Compound & Case & Method & Hirshfeld spin population on the phenoxo ligand \\
\hline
gaseous InCl2(OPh)⁻ & doublet, anion of: dichloro(phenoxo)indium & ωB97X-D3(BJ) & 0.10 \\